Simulation summary

Compound; Space group; System; Functional; Result
ordered TiSi0.75Ge0.25; #10; Ta replacing Ti (Ta_{Ti}) (site 1 of 2), 12.5% Ta; DFT-PBE; average DOS within approximately ±0.4 eV of the Fermi level 0.573 states/eV per atom
LiAlS2; R3m; (11-20) surface, 11.3 Å film; PBE+D3; ionization potential 5.95 eV
CoPdGe2; Pmn21; (100) surface, 6.8 Å film; DFT-PBE; average DOS within approximately ±0.2 eV of the Fermi level 0.584 states/eV per atom
(100) CoNiAl2 surface; #139; 4.1 Å film; PET-OMat-S (machine-learned potential); surface energy 1.82 J m-2
ordered WSe1.75Te0.25; #156; neutral Se vacancy (V_{Se}) (site 7 of 7), 36-atom cell; PBE+D3(BJ); "mean outward displacement of first-shell atoms from the defect site -0.120 Å; largest host-atom relaxation distance 0.138 Å"
Hf2CN; P4/mmm; B substituting for C, 25% B; rev-vdW-DF2; average DOS within approximately ±0.4 eV of the Fermi level 0.225 states/eV per atom
MgCdSn2O6; #146; -; DFT-r2SCAN; "calculated largest energy gap near the Fermi level 2.363 eV; calculated gap between the highest occupied and lowest unoccupied levels 2.363 eV"
(001) CoNiSi2 surface; #4; 13.4 Å film; PET-OMat-S (machine-learned potential); surface energy 1.14 J m-2